Calculated properties

With PBEsol on HSE06 geometries, we obtain for the aluminum-nitrogen pair (AlIn–NO) in cubic In2O3 (charge 0, spin 1/2, on the In site with 6 O at a mean 2.18 Å, about C1 symmetry, nucleus: In with 5 O at 2.14 to 2.29 Å and 1 N at 2.22 Å, 2.22 Å from the atom with the most spin) an e²Qq/h of ¹¹⁵In of 101 MHz and a site spin magnetisation (Voronoi-cell integration) of -0.004 electrons.